Calculated properties

ωB97M-V/SMD//B3LYP-D4 with 12 explicit outer waters run on aqueous [MoF6(H2O)] complex, capped trigonal prismatic, singlet finished: sum of IAO charges on the outer-shell water molecules = 0.23 e
optB88-vdW//r2SCAN+rVV10 run on hydroxylated m-ZrO2(-111), bridging OH coverage 4.5 nm⁻², reaction O-H* + MoCl5 → O-MoCl4* + HCl at a full inhibitor layer of aniline (bound by aniline + OH* → C6H6N* + H2O; 2.3 per nm²), less one molecule per cell,, 1.33 nm² periodic slab model (remark: not checked against measurements; its electronic state is in doubt) finished: apparent activation energy relative to the separated reactants = -1.79 eV, ΔE‡ (from the adsorbed state) = 0.60 eV, inhibitor-induced shift in transition-state energy (inhibited minus uninhibited surface, each at its best site) = 0.08 eV
r2SCAN run on Cl_i in a-In-Ga-O (In:Ga = 1:2), at a site where it rests at charge -1 as a chloride ion, with Cl bonded to Ga at 2.33 Å, Fermi level at the conduction band minimum, against ½Cl2 (remark: a learned potential made the glass; not checked against measurements; one site in one model; includes a lasting rearrangement of the glass) finished: formation energy of the defect in the -1 charge state = -0.36 eV
PBEsol on rescaled r2SCAN geometries run on NiSi (space group Pnma, no. 62), isolated [010] wire in vacuum, 0.8 nm in diameter,, 14 atoms per unit cell, composition Ni7Si7, T = 300 K, transport along the wire axis (remark: not checked against measurements; partly reconstructed from the ideal cut; functionals differ widely on its moments; its moments gain little, and may vanish with more k-points) finished: ballistic conductance G_b with E_F shifted by -0.2 eV = 2.92 G₀, ballistic conductance G_b with E_F shifted by -0.1 eV = 3.18 G₀, ballistic conductance G_b with E_F shifted by +0.1 eV = 4.26 G₀, ballistic conductance G_b with E_F shifted by +0.2 eV = 3.93 G₀
harmonic transition-state theory on optB88-vdW//rev-vdW-DF2 run on surface reaction RhCl(CO)2(ads) + BH2(ads) → Rh(CO)2(ads) + BH2Cl(ads) on Rh(211) (remark: the same calculation in rev-vdW-DF2 missed its lab check on barriers) finished: log10(k_f/s⁻¹) at 200 °C, per site at unit coverages = 3.5, log10(k_f/s⁻¹) at 300 °C, per site at unit coverages = 5.1, log10(k_f/s⁻¹) at 400 °C, per site at unit coverages = 6.2, log10 of the site-normalized backward rate constant in s⁻¹ at unit coverages, 300 °C = 7.9
HSE06-D3//r2SCAN+rVV10 run on HexSH adsorbed on β-Si3N4(0001) with 6.0 NH2 and 6.0 NH per nm², molecular adsorption, coverage 0.67 nm⁻² (remark: not checked against measurements) finished: E_slab+ads − E_slab − E_ads,free = -0.69 eV
r2SCAN+rVV10 run on adsorbed TiF4 on bare Mo(110), molecular adsorption, coverage 0.89 nm⁻² finished: q_ads (Bader, net) = -0.90 e, work function shift upon adsorption = 0.38 eV
r2SCAN+rVV10 run on initially bare MgO(100), after replacing 5.7 O per nm² by 2 Cl each, 1.41 nm² cell (remark: a rebuilt layer, which a real surface needn't reach) finished: avg. Bader partial charge, added Cl on 3 Mg = -0.88 e, mean Cl-Mg bond length for added Cl bonded to 3 Mg = 2.547 angstrom
ωB97M-V//r2SCAN+rVV10 run on a-SiO2 slab with 4.1 surface OH per nm², ZrCl4 adsorbed on a full inhibitor layer of (dimethylamino)trimethylsilane (bound by SiMe3(NMe2) + H* → SiC3H9* + C2H7N; 2.8 per nm²), 1.45 nm² periodic slab model (remark: not checked against measurements; one patch of a glass that a learned potential made; the slab has a lower form) finished: adsorption energy for molecular (undissociated) adsorption, negative if favorable = -0.65 eV
HSE06 run on wurtzite-type AlN with scandium on 16.7% of the cation sites, filling adjoining basal planes sequentially, Al40Sc8N48 supercell, cell relaxed to zero stress, no domain walls finished: elastic stiffness constant C11 = 355 GPa, elastic stiffness constant C12 = 133 GPa, elastic stiffness constant C13 = 121 GPa, elastic stiffness constant C33 = 315 GPa, elastic stiffness constant C44 = 96 GPa
rev-vdW-DF2 run on CuAl (space group C2/m), (110) surface, outer planes as cut: Al/Al/Al/Cu at depths of 0.0/0.5/0.9/1.4 Å, axes: 12.1 × 4.1 × 6.9 Å (remark: not checked against measurements; the surface reconstructs far from this termination) finished: workfunction = 4.4 eV
B2GP-PLYP-D3(BJ)//ωB97X-D3(BJ) run on gas-phase dissociative ionization e⁻ + HfCl4(PMe3) → HfCl3(PMe3)⁺ + Cl + 2 e⁻ (remark: not checked against measurements) finished: 0 K thermochemical threshold energy = 10.58 eV
transition-state theory with Eckart tunneling on ωB97M-V//ωB97X-D3(BJ) run on the gas-phase ligand exchange MoF6 + SiH2Cl2 → MoClF5 + SiH2ClF (remark: not checked against measurements) finished: log10 of the high-pressure-limit rate constant (cm³ molecule⁻¹ s⁻¹) at 100 °C = -29.6, log10 of the high-pressure-limit rate constant (cm³ molecule⁻¹ s⁻¹) at 200 °C = -26.5, log10 of the high-pressure-limit rate constant (cm³ molecule⁻¹ s⁻¹) at 300 °C = -24.4, log10 of the high-pressure-limit rate constant (cm³ molecule⁻¹ s⁻¹) at 400 °C = -22.9
B3LYP-D4/C-PCM run on wet-chemical oxidation of the Si-H bond in Si(OH)2F-H with an aqueous H2O2 solution, microsolvated by 3 additional H2O, c(etchant) = 1 mol/L, oxidation in multiple steps (remark: this method missed its lab check) finished: free-energy increase ΔG at 25 °C between the two states identified by ωB97M-V as setting the barrier = 87.8 kJ/mol
r2SCAN+rVV10 run on a free-standing (010) film of 6 cation layers cut from monoclinic (P21/c) Hf0.5Zr0.5O2, Hf and Zr in alternate planes, with 1 NH3 taken up on each face per 27 Å² cell (remark: not checked against measurements; sensitive to the arrangement of H) finished: bond length averaged over cation layer 1 counting inward from the surface with the higher vacuum level E_vac = 2.135 angstrom, bond length averaged over cation layer 2 counting inward from the surface with the higher vacuum level E_vac = 2.133 angstrom, bond length averaged over cation layer 3 counting inward from the surface with the higher vacuum level E_vac = 2.136 angstrom, bond length averaged over cation layer 4 counting inward from the surface with the higher vacuum level E_vac = 2.135 angstrom, bond length averaged over cation layer 5 counting inward from the surface with the higher vacuum level E_vac = 2.133 angstrom, bond length averaged over cation layer 6 counting inward from the surface with the higher vacuum level E_vac = 2.136 angstrom
ωB97M-V//ωB97X-D3(BJ) run on gaseous Mo(allyl)3, name: tris(allyl)molybdenum finished: proportion of Mo 4d character in the extra electron's orbital in the optimised anion structure = 63 %, proportion of C 2p character in the extra electron's orbital in the optimised anion structure = 26 %, proportion of H 1s character in the extra electron's orbital in the optimised anion structure = 7 %, excess-electron orbital RMS radius (optimised anion) = 1.7 angstrom
r2SCAN+rVV10 run on clean RuAl(110), N atom (in C8H24N4Ta; bonded to 2 C and Ta; N-C 1.45 Å, N-Ta 2.04 Å) of reacted Ta(NMe2)5 (split into C8H24N4Ta (on Al and Ru), C2H5N (on Al and Ru) and H (on Ru)), adsorbate coverage of 1.00 per nm² (remark: other products may be lower) finished: vertical distance above the highest heavy atom of the adsorbate-free surface = 4.2 angstrom
HSE06 run on near-interfacial nitrogen vacancy in the Si3N4/Si(111) system, z = 5.1 Å into a-Si3N4 (z = 0 at interface 2), bonding neighbors: 3 Si (remark: one site in one model; one charge is only metastable; not converged with the cell's size; this method missed its lab check) finished: thermodynamic transition level ε(+1/-1) relative to the valence band maximum of amorphous Si3N4 = 2.54 eV, thermodynamic transition level (+1/-1), energy below the conduction band minimum of amorphous Si3N4 = 1.90 eV
r2SCAN on r2SCAN+rVV10 geometries run on hydrogenated amorphous silicon carbide (SiC:H) with 42% H (modelled as Si40C44H60), reaction Si-CH3 + NH3 → Si-NH2 + CH4 of one molecule with one Si-CH3 bond, at one 1.88 Å bond picked as typical, with the attacked Si bonded to 4 C, and the leaving C to 3 H and 1 Si at angles of 106°, 108° and 120° to the bond (remark: not checked against measurements; the glass is a bond-switching model) finished: energy of the pre-reaction complex relative to the gas-phase molecule and the bare glass = 0.23 eV
DD-PBE0 on HSE06 geometries run on α-Al2O3, C_Al center, charge +2, spin 1/2, about C1 symmetry, nucleus: Al with 6 O at 1.86 to 2.02 Å, 2.02 Å from the atom with the most spin finished: ²⁷Al C_Q = 4.36 MHz, local spin population from Voronoi analysis = -0.005 electrons
r2SCAN run on a-InZnO (In:Zn = 1:3), Zn atom (bonded to 4 O; to 5 O without the defect; 2.45 Å from the defect) at an O vacancy (charge +2; the missing O was bonded to 2 In and 2 Zn; nearest metals Zn at 1.8 Å, Zn at 2.4 Å, In at 2.6 Å, Zn at 2.6 Å and In at 2.7 Å) (remark: such values missed their lab check; a learned potential made the glass) finished: C_Q (e²qQ/h) of ⁶⁷Zn = 21.5 MHz, electric-field-gradient (EFG) asymmetry η = 0.46
rev-vdW-DF2 run on H-transfer step from adsorbed CHNH2 to the Ni(111) surface, CHNH2* → CNH2* + H* (remark: not checked against measurements) finished: ΔE_rxn (species adsorbed separately) = -0.67 eV
r2SCAN-D4//ωB97X-D3(BJ) run on the gas-phase dissociation VO(OH) → VO + OH (remark: not checked against measurements) finished: bond dissociation energy (BDE) at 0 K = 4.25 eV
transition-state theory on optB88-vdW//r2SCAN+rVV10 run on Si0.5Ge0.5(100)(2×1) at 1 ML H coverage (one H on each dimer atom), SiH2Cl2 adsorbed, 1.22 nm² periodic slab model (remark: not checked against measurements; one random arrangement of the alloy) finished: log10 of the molecular desorption rate constant in s⁻¹ at 150 °C = 12.3, log10 of the molecular desorption rate constant in s⁻¹ at 250 °C = 12.9